| compound | system | functional | remark | quadrupole interaction constant C_Q of the ⁷¹Ga nucleus [MHz] |
|---|---|---|---|---|
| am-InGaZnO4 | Ga atom (bonded to 4 O; 2.98 Å from the defect) at an O vacancy (charge +2; the missing O was bonded to 1 In, 1 Ga and 1 Zn; nearest metals Ga at 2.1 Å, Zn at 2.1 Å, In at 2.5 Å, Ga at 3.0 Å and Zn at 3.4 Å) | LAK on r2SCAN geometries | such values missed their lab check; a learned potential made the glass | -17.2 |